DFT results

intermetallic Hf3TiAl8 (R3m) by PBEsol+DMFT -> largest long-lived d-shell local moment in the paramagnetic state 0.160 μ_B, instantaneous d-shell moment (maximum over sites) 1.633 μ_B
barium tungsten oxide (Ba2WO5) (Pnma), barium-site erbium (Er_Ba) (site 1 of 2), 1-in-8 replacement by PBEsol -> cell length a 7.378 Å, b-axis lattice constant 5.667 Å, c 11.21 Å, doped-site bond distance d_avg, averaged over the 10 nearest neighbours 2.757 Å, volume change per atom -2.210 %
intermetallic ScCu5Sn2 (P4/mmm), scandium-site hafnium (Hf_Sc), 1-in-4 replacement by r2SCAN -> cell length a 4.258 Å, c 6.749 Å, doped-site bond distance d_avg, averaged over the 14 nearest neighbours 2.947 Å, volume change per atom -0.098 %
SbP5 (Cm), phosphorus-site arsenic (As_P) (site 2 of 5), 1-in-30 replacement by PET-OMat-S+D3(BJ) (machine-learned potential) -> substitutional energy 0.05 eV